Calculated properties

Task: estimate the r2SCAN+rVV10 with HSE06 band edges result for substitutional C on the As site (CAs) in MgCaSrSbAs [Cmc2₁].
Answer: unpaired electrons (charge 0) 1 and unpaired electrons (charge -1) 0.00

Task: estimate the r2SCAN+rVV10 with HSE06 band edges result for a H-site vacancy (VH) in C₁₆H₁₂K₂O₆ [P2₁/c] (Wyck. 4e, frac. coords [0.19, 0.71, 0.24]).
Answer: unpaired electrons (charge +1) 0.00, unpaired electrons (charge 0) 1 and unpaired electrons (charge -1) 0.00

Q: What does r2SCAN with HSE06 band edges give for substitutional Co on the Mg site (CoMg) in PtPd₂MgO₆ [Cmmm]?
A: The unpaired electrons (charge 0) is 3.

Q: What does r2SCAN+rVV10 with HSE06 band edges give for substitutional Nb on the Ge site (NbGe) in α-GeTe?
A: The unpaired electrons (charge +2) is 1, the unpaired electrons (charge +1) is 2 and the unpaired electrons (charge 0) is 3.

Task: estimate the r2SCAN with HSE06 band edges result for antisite F on the O sublattice (FO) in MoTmO₄F [C2/m] (4i position, fractional coordinates 0.26, 0, 0.45) (remark: further charges may be stable).
Answer: unpaired electrons (charge +1) 0.00 and unpaired electrons (charge 0) 1

Task: estimate the r2SCAN with HSE06 band edges result for antisite Hg on the Cu sublattice (HgCu) in HgCu₂O₄ [I4₁/a].
Answer: unpaired electrons (charge +1) 0.00 and unpaired electrons (charge 0) 1

Task: estimate the r2SCAN+rVV10 with HSE06 band edges result for antisite Te on the Hg sublattice (TeHg) in Cd₂HgTe₃ [Cmc2₁].
Answer: unpaired electrons (charge +2) 0.00, unpaired electrons (charge +1) 1, unpaired electrons (charge 0) 0.00 and unpaired electrons (charge -2) 0.00

Q: What does r2SCAN with HSE06 band edges give for substitutional Na on the Cs site (NaCs) in CsNO₂ [P3₁21]?
A: The unpaired electrons (charge +1) is 1 and the unpaired electrons (charge 0) is 0.00.

Task: estimate the r2SCAN with HSE06 band edges result for O on N's site in GaAl3N4 [P-43m] (remark: further charges may be stable).
Answer: unpaired electrons (charge +1) 0.00 and unpaired electrons (charge 0) 1

Task: estimate the r2SCAN+rVV10 with HSE06 band edges result for N on Se's site in Hg3Se2Cl2 [I213].
Answer: unpaired electrons (charge +3) 2, unpaired electrons (charge +2) 1, unpaired electrons (charge +1) 0.00, unpaired electrons (charge 0) 1 and unpaired electrons (charge -1) 0.00

Task: estimate the r2SCAN with HSE06 band edges result for an O-site vacancy (VO) in YBiP₂O₈ [I4̄m2] (8i position, fractional coordinates 0.32, 0, 0.1) (remark: further charges may be stable).
Answer: unpaired electrons (charge +2) 0.00, unpaired electrons (charge 0) 0.00, unpaired electrons (charge -1) 1 and unpaired electrons (charge -2) 0.00

Q: What does r2SCAN with HSE06 band edges give for Mg on Ga's site in LiGaSi2O6 [C2/c] (remark: further charges may be stable; The perfect crystal gains by a distortion that a defect or a carrier set off in another calculation, so it is probably unstable at 0 K, and these numbers are for the undistorted form)?
A: The unpaired electrons (charge 0) is 1 and the unpaired electrons (charge -1) is 0.00.

Task: estimate the r2SCAN with HSE06 band edges result for interstitial O in Y6WO12 [R-3].
Answer: unpaired electrons (charge +2) 0.00, unpaired electrons (charge +1) 1, unpaired electrons (charge 0) 0.00 and unpaired electrons (charge -2) 0.00

Q: What does r2SCAN with HSE06 band edges give for a Na-site vacancy (VNa) in NaW₂O₉As [P2₁2₁2₁]?
A: The unpaired electrons (charge +1) is 0.00, the unpaired electrons (charge 0) is 1 and the unpaired electrons (charge -1) is 0.00.

Q: What does r2SCAN+rVV10 with HSE06 band edges give for a Br-site vacancy (VBr) in LaSbS₂Br₂ [P2₁/c] (Wyck. 4e, frac. coords [0.42, 0.12, 0.37]) (remark: further charges may be stable)?
A: The unpaired electrons (charge +1) is 0.00, the unpaired electrons (charge 0) is 1 and the unpaired electrons (charge -1) is 0.00.

Task: estimate the r2SCAN+rVV10 with HSE06 band edges result for As on Ge's site in orthorhombic GeS2 [Fdd2] (site 8a at 0 0 0).
Answer: unpaired electrons (charge +1) 0.00, unpaired electrons (charge 0) 1 and unpaired electrons (charge -1) 0.00